Calculated properties

Crystal  Space group  System  Functional  Remark  Result
gallium zinc oxide (amorphous, 5 Ga per 1 Zn)  -  Ga atom (with a share of the trapped electrons; neighbours O at 1.89, 1.89 and 1.91 Å; nearest metal Ga at 2.41 Å; 1.41 Å from the defect) at an O vacancy (charge 0; the missing O was bonded to 3 Ga and 1 Zn; nearest metals Ga at 1.4 Å, Ga at 1.8 Å, Zn at 2.6 Å, Ga at 2.8 Å and Ga at 3.5 Å)  r2SCAN ΔSCF  not checked against measurements; a learned potential made the glass; includes a lasting rearrangement of the glass  ΔE$_{B}$(Ga 2p) with respect to the pristine-film Ga average -0.55 eV
W(110), with half a layer of O in threefold hollows (2×1)  -  Mo atom (in F5Mo; bonded to 5 F, and to O of the surface) of reacted MoF6 (split into F5Mo (on O and W) and F (on W)), coverage 0.88 per nm²  RPBE ΔSCF on r2SCAN+rVV10 geometries  its lab check passed, but had no case like this; its calibration, in a metal, may not carry over; other products may be lower; less sure for a transition metal in a compound  BE(Mo 3d5/2) relative to the Fermi edge with single-line experimental calibration 230.31 eV
the aqueous reaction H14N6Si4 (SMILES N[Si]1(N)N[SiH2]N[SiH2]N[SiH2]N1) + H2O → Si(OH)(NH2)2(NHSiH2NHSiH2NHSiH2NH2)  -  undissociated molecules at 1 mol/L in pure water, no explicit solvent  ωB97M-V/SMD//B3LYP-D4  checked against only a few measurements  change in Gibbs energy on reaction at 25 °C -17.8 kJ mol⁻¹; reaction electronic energy -52.7 kJ mol⁻¹
amorphous Zn2SiO4  -  reaction Zn-O + H2 → Zn-H + H-O of one molecule with one Zn-O bond, mean over 3 typical bonds  rev-vdW-DF2 on r2SCAN+rVV10 geometries  barely checked against measurements; a learned potential made the glass; probably about 0.2 eV too low, to judge by coupled cluster on molecules; the search is unsure in glasses with a metal; reducing the cations instead may be far more favourable; at some sites a higher saddle may lie on the way  TS energy (relative to the isolated molecule and bare glass) 1.87 eV
oxygen interstitial close to the amorphous HfO$_{2}$/amorphous SiO$_{2}$ interface  -  on the a-SiO$_{2}$ side, 4.0 Å from interface 1, bonds: 2 O at charge +2, 3 Hf at charge -2  HSE06 hybrid DFT  one site in one model; its depth differs with its charge  total spin magnetisation in charge state +1 1 Bohr magnetons; d(O–O), shortest bond of the O atom, q = +1 1.325 Å; q$_{IAO}$(O), charge state +1 -0.07 e; largest Hirshfeld atomic magnetic moment, on O, in charge state +1 0.76 Bohr magnetons
α-Al$_{2}$O$_{3}$  R$\bar{3}$c  iridium substitutional on aluminum (IrAl), charge +1, spin 1/2, about C3 symmetry, nucleus: O with 3 Al at 1.88 to 2.07 Å and 1 Ir at 1.99 Å, 1.99 Å from the atom with the most spin, mean of 3 alike  PBEsol on HSE06 geometries  -  ¹⁷O Fermi contact term -1.96 MHz; ¹⁷O anisotropic hfi parameter (A∥ − a)/2 -6.06 MHz; ¹⁷O NQCC -4.01 MHz; site spin magnetisation (Voronoi-cell integration) 0.036 electrons
indium zinc oxide (amorphous, 5 In per 1 Zn)  -  In atom (bonded to 5 O; 3.22 Å from the defect) at interstitial H (charge -1; as H on metal; nearest metals In at 1.9 Å, In at 2.0 Å, Zn at 2.7 Å, In at 3.2 Å and In at 3.4 Å)  r2SCAN meta-GGA  not checked against measurements; a learned potential made the glass; usually not the lowest form at this charge; without the cell's charged background, about 0.2 eV higher per unit of positive charge; with the core hole its sign may differ  initial-state In 1s core-level binding energy shift relative to the In average in the defect-free film -0.14 eV; In 1s binding energy shift in the initial-state approximation, relative to the same atom without the defect -0.03 eV
α-cristobalite SiO$_{2}$(101) at a coverage of 4.9 NH$_{2}$ nm⁻²  -  band of the wag of NH2 bonded to Hf and Si (the higher in wavenumber of 2 such; one mode per cell) at the reacting site after the step N-H* + HfCl4 → N-HfCl3* + HCl, cell area 1.6 nm²  DFT (PBEsol)  not checked against measurements; one of several forms of this termination; the product may have lower forms; rough, from few k-points  IR intensity per cell summed over both in-plane directions 240 km/mol
the gas-phase oxidative addition Ir(MeCp) + H2S → IrH(MeCp)(SH)  -  -  ωB97M-V//ωB97X-D3(BJ)  this method missed its lab check on activation energies; strong spin-orbit coupling is left out  enthalpic barrier at 298 K from infinitely separated reactants along the singlet reaction path -121.3 kJ mol⁻¹
hexagonal La2O3  P-3m1  Al on La's site next to Zr on La's site, charge -1, C1 symmetry, local vibrational mode: the 2nd highest of 4 found about its light atoms  HSE06 at r2SCAN's lattice  its lab check passed, but had no case like this  harmonic frequency 682 cm-1
aqueous-phase Si–Sb bond cleavage of SiF$_{3}$–SbH$_{2}$ by the OH⁻ anion (cluster model of Si doped with Sb)  -  extra explicit waters: 3, etchant: 1 M, mechanism: associative  r2SCAN-D4/SMD//B3LYP-D4  this method missed its lab check  maximum Gibbs energy rise from the reactants or any minimum to a later transition state at 25 °C 33.8 kJ mol⁻¹; decadic logarithm of the Eyring–Polanyi rate per bond in s⁻¹ at 25 °C with etchant at 1 mol dm⁻³ 6.9
slab model of the monoclinic ZrO$_{2}$ (001) surface (P21/c, free-standing, 6 cation layers)  -  H$_{2}$O adsorbed on both faces, 3 per 27 Å² on each  one-shot HSE06 on r2SCAN+rVV10 orbitals and geometries  this method missed its lab check; sensitive to the arrangement of H; the k-mesh can miss a band edge  depth of the bulk valence band maximum below the average of the two surface vacuum levels 6.84 eV
monoclinic HfO$_{2}$  -  complex formed by interstitial copper and an yttrium substitutional on hafnium (Cu$_{i}$–Y$_{Hf}$), charge +1, spin 1/2, about C1 symmetry, nucleus: O with 1 Cu at 1.90 Å, 2 Hf at 2.13 to 2.14 Å and 1 Y at 2.30 Å, 1.9 Å from the atom with the most spin  HSE06 hybrid DFT  the sign means little, as η is near 1  ¹⁷O NQCC -3.92 MHz; η$_{EFG}$ 0.94
monoclinic Al$_{7}$BN$_{8}$  Cm  interstitial molybdenum (Mo$_{i}$), ordered alloy  DD-RSH-CAM  a lower state may be missing; less sure for a partly filled d or f shell; this method missed its lab check  ε(0/-1) − E$_{v}$ 4.68 eV; E$_{c}$ − ε(0/-1) 1.22 eV
TS2 structure for aqueous-phase Hf–O scission of HfF$_{3}$-OHf(OH)$_{3}$ (a molecular model of HfO$_{2}$) by the HF$_{2}$⁻ anion  -  3 further explicit waters, etchant at 1 mol/L, a path on which the metal first binds the new group; at this point: Hf-F forms and H transfer  ωB97M-V/SMD//B3LYP-D4  -  Wiberg bond index (WBI) for the Hf-O bond to the departing group 0.48; intrinsic atomic orbital partial charge on the central hafnium atom 1.87 e; IAO-derived partial atomic charge on the O being displaced -0.82 e; bond order (Wiberg) of the nascent Hf–F bond 0.11
Al$_{2}$O$_{3}$/In$_{0.5}$Ga$_{0.5}$As(110) with Ga_As near the interface  -  3.1 Å into the In$_{0.5}$Ga$_{0.5}$As from interface 1, the upper (110) face of In$_{0.5}$Ga$_{0.5}$As against Al$_{2}$O$_{3}$, site bonded to 2 Ga + 2 In  HSE06 hybrid DFT  one site in one model; a metastable level; this method missed its lab check; includes rebonding  vertical charge transition level above the In$_{0.5}$Ga$_{0.5}$As VBM (charge +2 → +1) 0.70 eV; energy gained by relaxing the defect in charge state +1 from the geometry of charge state +2 0.63 eV; ΔQ (+2/+1) 14.0 amu^½ Å
interstitial O in amorphous In-Ga-Zn oxide (In:Ga:Zn = 2:1:2)  -  at a site where it rests at charge 0 as a peroxide ion, with O bonded to Zn at 2.10 Å, In at 2.20 Å, In at 2.23 Å, and O bonded to In at 2.30 Å, In at 2.41 Å, In at 2.44 Å, Fermi level at the conduction band minimum, against ½O2  DD-PBE0  a learned potential made the glass; not checked against measurements, and a related check on crystals missed; one site in one model  E^f (q = 0) 1.01 eV; E^f (q = -2) -1.55 eV
Cl/Si(111) at a coverage of one Cl on every top-layer Si atom  -  etch step (*Si)3SiCl + H2O(g) → (*Si)2SiCl(OH) + *SiH (H2O breaking the Si-Si back bond), 1.15 nm² surface cell  HSE06-D3(BJ)//r2SCAN+rVV10 with a CCSD(T) cluster correction  r2SCAN+rVV10 missed its lab check on barriers  activation energy E$_{a}$ with respect to the adsorbed reactant state 2.50 eV; TS energy relative to isolated reactants 2.41 eV; reverse activation energy 1.91 eV; overall activation energy (maximum energy increase from any state to any subsequent state) 2.50 eV
β-Si$_{3}$N$_{4}$  P6$_{3}$/m  mercury substitutional on silicon (HgSi), charge 0, spin 1, about Cs symmetry, nucleus: Hg with 4 N at 2.04 to 2.16 Å, part of the defect, 2.16 Å from the atom with the most spin  r2SCAN on HSE06 geometries  the isotropic part lacks core polarization  isotropic hyperfine constant a$_{iso}$ of mercury-199 -378 MHz; anisotropic ¹⁹⁹Hg hyperfine constant b (A∥ = a + 2b) 41.7 MHz
(CH3)2NNH2* → N(CH3)2* + NH2* on CH2CHCH2-precovered Ru(0001) (2.9 CH2CHCH2/nm²)  -  1.02 nm² cell  harmonic transition-state theory on r2SCAN+rVV10//rev-vdW-DF2  the same calculation in rev-vdW-DF2 missed its lab check on clean surfaces' barriers; any barrier to entering the layer is left out; may be too fast, as any rise to the separated fragments isn't counted  log₁₀ of the reaction probability per gas-surface collision at 300 °C, without blocking by the layer 0.0
gaseous MoBr(CO)4  -  name: bromotetracarbonylmolybdenum  binary-encounter-Bethe (BEB) theory on G0W0 levels//ωB97X-D3(BJ)  not checked against measurements  rate coefficient for ionization by electron impact (Maxwell–Boltzmann distribution, k_BT_e = 2 eV) 8.8e-16 m³/s; rate coefficient for ionization by electron impact (Maxwell–Boltzmann distribution, k_BT_e = 3 eV) 5.8e-15 m³/s; rate coefficient for ionization by electron impact (Maxwell–Boltzmann distribution, k_BT_e = 5 eV) 3.2e-14 m³/s; rate coefficient for ionization by electron impact (Maxwell–Boltzmann distribution, k_BT_e = 10 eV) 1.5e-13 m³/s
Si dangling bond (back-bonded to two Ge and one O) near the HfO$_{2}$/SiO$_{2}$/Si$_{0.75}$Ge$_{0.25}$(001) interface with Si$_{0.75}$Ge$_{0.25}$ strained to Si  -  0.4 Å into the Si0.75Ge0.25 from interface 4, the lower (001) face of Si0.75Ge0.25 against SiO2, total charge 0, reaction: Si• + H2 → Si-H + H  HSE06 hybrid DFT  one path at one site in one model; this method missed its lab check  reaction energy at infinite separation of reactants and products 0.89 eV
Cl-terminated Si$_{0.5}$Ge$_{0.5}$(100)-(2×1) surface with one Cl per dimer atom  -  etch step Cl(g) → Cl (on its neighbour Si), with none of the surface's bonds parted (the first reaction of Cl• near the Si-Si back bond of (*Ge)(*GeCl)(*Si)SiCl), 1.22 nm² surface cell  rev-vdW-DF2//r2SCAN+rVV10  r2SCAN+rVV10 missed its lab check on barriers; another bond may react more easily; its electronic state is in doubt; one random arrangement of the alloy; semilocal DFT tends to lower or remove radicals' barriers; the etchant has already bound at the start; the saddle covers only part of the step; the saddle may be that of another motion  reverse activation energy 0.02 eV
bare anatase TiO2(101)  -  top Ti atom (originally bonded to 5 O) carrying 2 tfac (the surface has 2 H on its O atoms; tfac = trifluoroacetylacetonate), 1.55 nm² cell  r2SCAN+rVV10  a state may be metastable  Bader charge on Ti 2.35 e; Σq_Bader over the ligands -1.29 e; Ti atom outward displacement 1.58 Å; minimum bond length of the Ti atom to the surface 1.77 Å; number of surface atoms still bonded to the Ti atom 3